CsAg2F3 [Immm, no. 71] / WC (remark: doubtful) / mh* (harmonic average over directions) 1.892 mₑ
Y3BiO7 [Cmcm, no. 63] / DFT-PBEsol / mh* (harmonic average over directions) 1.466 mₑ / GH 79.21 GPa / Hill Young's modulus EH 203.0 GPa / Poisson's ratio (Voigt–Reuss–Hill average) 0.281 / longitudinal sound velocity vl (polycrystalline) 6.328 km s⁻¹ / speed of sound (shear waves, polycrystal) 3.491 km s⁻¹
Ga5N4P [Imm2, no. 44] / DFT-HSE06 (remark: doubtful) / mh* (harmonic average over directions) 0.340 mₑ
LaYV2O8 [I-4m2, no. 119] / DFT-HSE06 (remark: doubtful) / mh* (harmonic average over directions) 4.148 mₑ
Na4H4TeSSe2 [Cm, no. 8] / r²SCAN+D3(BJ)-ATM+SOC / mh* (harmonic average over directions) 0.760 mₑ
RbKNa2Se2 [P4mm, no. 99] / DFT-r2SCAN (remark: doubtful) / mh* (harmonic average over directions) 1.328 mₑ
InGaAl2Sb4 [P-4m2, no. 115] / EV93 / mh* (harmonic average over directions) 0.134 mₑ
KRbTe [F-43m] / DFT-PBEsol (remark: doubtful) / mh* (harmonic average over directions) 2.310 mₑ
ordered GaP0.6As0.4 [R3m, no. 160] / DFT-PBEsol / mh* (harmonic average over directions) 0.155 mₑ / GH 48.89 GPa / Hill Young's modulus EH 121.4 GPa / single-crystal elastic constant C11 151.7 GPa / single-crystal elastic constant C12 45.99 GPa
Li2HF [C2/m, no. 12] / DFT (LDA) / mh* (harmonic average over directions) 1.370 mₑ / GH 50.79 GPa / Hill Young's modulus EH 118.7 GPa / maximum zone-centre phonon frequency ω_max of the modelled cell 1023 cm^-1 / energy of mixing ΔE_mix (reference states: LiF and LiH, both in space group Fm-3m) 22.48 meV/atom / Poisson's ratio (Voigt–Reuss–Hill average) 0.168
MgCdSeTe [R3m] / DFT-PBEsol / mh* (harmonic average over directions) 0.248 mₑ / GH 13.92 GPa / Hill Young's modulus EH 37.65 GPa / single-crystal elastic constant C11 67.19 GPa / single-crystal elastic constant C12 34.03 GPa
CdGaAlSTeSe2 [P1, no. 1] / DFT-PBEsol / mh* (harmonic average over directions) 0.649 mₑ / GH 19.03 GPa / Hill Young's modulus EH 48.33 GPa / maximum zone-centre phonon frequency ω_max of the modelled cell 406.5 cm^-1 / energy of mixing ΔE_mix (reference states: CdGaAlSSe3 and CdGaAlSTe3, both in space group P1) 7.056 meV/atom / Poisson's ratio (Voigt–Reuss–Hill average) 0.270
Lu2Si2Se7 [C2/m] / DFT-r2SCAN / mh* (harmonic average over directions) 0.552 mₑ
YLiSTe [R-3m, no. 166] / DFT (LDA) / mh* (harmonic average over directions) 0.633 mₑ
YSc2In3N6 [P3m1, no. 156] / r²SCAN+rVV10 / mh* (harmonic average over directions) 0.428 mₑ
CsKLiSb [R3m] / DFT-PBEsol (remark: doubtful: the gap is so narrow that the bands may be inverted) / mh* (harmonic average over directions) 0.770 mₑ
CsK2Co3Se6 [C2/m] / DFT-PBEsol (remark: doubtful) / mh* (harmonic average over directions) 1.830 mₑ
TiPdPb [F-43m, no. 216] / TASK / mh* (harmonic average over directions) 0.705 mₑ
InAl4PAs4 [R3m, no. 160] / DFT-r2SCAN / mh* (harmonic average over directions) 0.292 mₑ
Y2Na2S2TeSe [Amm2, no. 38] / DFT-r2SCAN / mh* (harmonic average over directions) 0.394 mₑ / maximum zone-centre phonon frequency ω_max of the modelled cell 301.6 cm^-1 / energy of mixing ΔE_mix (reference states: YNaSSe and YNaSTe, both in space group Cmmm) 3.034 meV/atom
Cs2K2AuCl3 [P4/mmm] / DFT (LDA) / mh* (harmonic average over directions) 0.655 mₑ / GH 7.97 GPa / Hill Young's modulus EH 21.00 GPa / maximum zone-centre phonon frequency ω_max of the modelled cell 158.5 cm^-1 / energy of mixing ΔE_mix (reference states: K4AuCl3 and Cs4AuCl3, both in space group Pm-3m) 38.31 meV/atom / Poisson's ratio (Voigt–Reuss–Hill average) 0.318
Sr2BN2H [R-3m, no. 166] / DFT-r2SCAN (remark: doubtful) / mh* (harmonic average over directions) 4.626 mₑ
Fr2MoOI5 [I4mm, no. 107] / HISS (remark: not the ground state) / mh* (harmonic average over directions) 0.808 mₑ / maximum local spin moment 0.488 μB
LuSeCl [F-43m, no. 216] / rSCAN / mh* (harmonic average over directions) 0.621 mₑ